Computed values

TiAl7 (P2/m), Ta substituting for Ti, 1 in 4 by PBEsol -> D(E) averaged from about 0.4 eV below to about 0.4 eV above EF 0.470 states/eV per atom